First-principles data

| compound | case | method | remark | net s spin on the atom (in its PAW sphere) [electrons] | net p spin on the atom (in its PAW sphere) [electrons] |
|---|---|---|---|---|---|
| amorphous InGaZnO4 of low density (5.24 g/cm³) | O atom (neighbours Ga at 1.93 Å (which has 5 O), In at 2.15 Å (4 O), In at 2.19 Å (6 O), In at 2.21 Å (5 O); 3.16 Å from the defect) at an O vacancy (charge +1; the missing O was bonded to 1 In, 1 Ga and 1 Zn; nearest metals In at 2.3 Å, Zn at 2.6 Å, Zn at 2.8 Å, Ga at 2.9 Å and In at 3.1 Å) | HSE06 on r2SCAN geometries | a learned potential made the glass; it may ionize in a larger cell; this form is never the stable one in HSE06 | 0.011 | 0.043 |